First-principles data

Within PBE, ordered Pb₄CdS₂.₅Te₂.₅ in No. 8 (-1% [100] uniaxial strain) (remark: doubtful) is found to have a direction-averaged hole mass mh (harmonic mean) of 0.552 m_e.

Within PBEsol, Fe2TaNbO8 in Imm2 (remark: not the ground state; doubtful: the gap is so narrow that the bands may be inverted) is found to have a direction-averaged hole mass mh (harmonic mean) of 2.274 m_e.